[DFT (r2SCAN)] La3Ag4Si4 [Immm]: reflectivity (450 nm) = 44 %, reflectivity (550 nm) = 45 %, reflectivity (633 nm) = 46 %, reflectivity (650 nm) = 45 %